KCaTa2O6 (potassium calcium tantalum oxide) (space group Pmn21, No. 31)
functional: r²SCAN, from the optical spectrum
plasma energy of the free electrons: 3.68 eV

orthorhombic strontium stannate (space group Pnma, No. 62), wavelength: 248, thickness: 2000, diameter: 50, bias: 3, gap: HSE06, bands: semilocal
functional: AMSET (on r²SCAN's bands)
mobility of electrons in the photodiode: 75.7 cm²/(V s)
mobility of holes in the photodiode: 6.4 cm²/(V s)